First-principles data

DFT (PBEsol) predicts that anatase HfO2 (I41/amd) has a relative total energy (P21/c phase taken as zero) of 39.22 meV/atom. DFT (PBEsol) gives tetragonal WO3 (P4/nmm) a relative total energy (P21/c phase taken as zero) of 3.84 meV/atom.